1. (112̄0) W₂MoTaN₄ surface (P3m1), thickness t = 7.2 Å: GGA-PBEsol (remark: doubtful: it includes the strain energy of another functional's geometry) surface energy 2.98 J/m^2
2. Ca₈P₂SbAsI₄ (P1̄): GGA-PBE hole eff. mass (directional harmonic avg.) 0.623 m_e, mixing enthalpy with respect to C2/m Ca₄PAsI₂ and C2/m Ca₄PSbI₂ 3.359 meV atom⁻¹
3. LiAgI₂O₆ (P3): GGA-PBE (remark: doubtful: the cell and its end members may not have kept one structure) mixing enthalpy with respect to P63 LiIO₃ and P63 AgIO₃ 20.12 meV atom⁻¹
4. (100) Al₃N₂As surface (Imm2), thickness t = 4.9 Å: PBE+D3(BJ) EA 4.10 eV
5. FeB-type TiSi (Pnma), (001) surface, 9.9 Å film: GGA-PBEsol vacuum work function 4.14 eV
6. TiVSi₄ (F222): GGA-PBE DOS near EF (about ±0.2 eV) 0.336 states/eV per atom
7. VTiO4 (Cmmm): GGA-PBE total magnetic moment per atom 0.17 Bohr magnetons per atom
8. (100) Ga₂AlAs₂Sb surface (Pmn2₁), thickness t = 4.1 Å: GGA-PBEsol ionization potential 5.23 eV
9. Zr₆AlSn (Pm3̄), V_Zr⁰, 32-atom supercell: r²SCAN DOS near EF (about ±0.4 eV) 1.123 states/eV per atom
10. (100) indium oxide surface (C2/m), thickness t = 6.4 Å: LDA ionization potential 6.75 eV; vs lab value: In2O3 (Ia-3): ionisation energy 8.15 eV
11. cinnabar CdTe (P3121), As substituting for Te, 1 in 12: PBE+D3(BJ) (remark: doubtful) ΔE_sub 1.38 eV
12. (112̄0) SrSnSe₂ surface (R3̄m), thickness t = 8.8 Å: GGA-PBEsol (remark: doubtful: it includes the strain energy of another functional's geometry) surface energy 0.46 J/m^2
13. TaWSe₄ (Pmmn): AM05 (remark: doubtful: it includes the strain energy of another functional's geometry) formation energy per atom -0.68 eV/atom
14. TiSSe, sheet: GGA-PBEsol (remark: doubtful) ionization potential 6.22 eV
15. HfTiGe₂Si₂ (F222): GGA-PBEsol lattice parameter a 5.000 Å, cell parameter along the b axis 8.551 Å, length of lattice vector c 8.806 Å, crystal density 7.547 g/cm3, mean NN distance 2.620 Å, minimum interatomic distance 2.609 Å
16. InGa₃N₄ (P3m1), Si_Ga (site 1 of 3), site fraction 1/12: PBEsol+D3 (remark: doubtful: it includes the strain energy of another functional's geometry) ΔE_sub -0.58 eV
17. TaNb₃C₄ (Pm3̄m): r²SCAN (remark: doubtful) DOS near EF (about ±0.4 eV) 0.334 states/eV per atom
18. (101) ZnIn₂ surface (I4/mcm), thickness t = 8.6 Å: LDA DOS near EF (about ±0.2 eV) 0.479 states/eV per atom
19. (112̄0) MgZnTe₂ surface (R3m), thickness t = 8.8 Å: PET-OMat-S (machine-learned potential) surface energy 0.25 J/m^2
20. In₂SeS (R3m), atomically thin sheet, number of layers: 4: PBE+rVV10L (remark: doubtful) EA 4.59 eV
21. CdZn₃S₃Se (R3m): r²SCAN conduction-band effective mass 0.17 m_e
22. K₂Au₃, slab model of the (100) surface, ~7 Å thick, outermost Au replaced by Cu: GGA-PBEsol (remark: doubtful) DOS near EF (about ±0.2 eV) 0.347 states/eV per atom
23. PAsO₄, F_O (site 1 of 3) in a sheet, site fraction 1/16: HSE06@PBE (remark: doubtful) ionization potential 6.47 eV
24. Hf2ZrSe3Te3 (Cm): optB88-vdW formation energy per atom -1.18 eV/atom
25. BiSbSTe2 (Pm), (010) surface, 14.7 Å film: r²SCAN theoretical minimum vertical band gap 0.728 eV
26. Sc₆GaTe₂ (P6̄2m): PW91 DOS near EF (about ±0.4 eV) 1.112 states/eV per atom
27. (101̄0) indium nitride surface, thickness t = 6.1 Å: GGA-PBEsol ionization potential 5.21 eV
28. HfVO₄ (P2₁): GGA-PBEsol maximum site-projected spin moment 0.784 Bohr magnetons
29. W₂Mo₅ (C2/m), Ta_Mo (site 3 of 3), site fraction 1/20: GGA-PBE lattice parameter a 9.500 Å, cell parameter along the b axis 4.494 Å, length of lattice vector c 5.260 Å, ⟨d⟩ from the doped site to its 8 NNs 2.767 Å, volume change per atom 0.444 %
30. ThCr2Si2-type BaPd₂As₂, V_Ba⁰, 25-atom supercell, elemental reference states: GGA-PBE formation energy E_f 3.49 eV
31. InGa₃Se₃S (P3m1): LDA (remark: doubtful: it includes the strain energy of another functional's geometry) formation energy per atom -0.54 eV/atom
32. (001) Hg₃O₂Cl₂ surface (P2₁/c), thickness t = 16.0 Å: PBE+D4 (remark: doubtful: it includes the strain energy of another functional's geometry) surface energy 0.64 J/m^2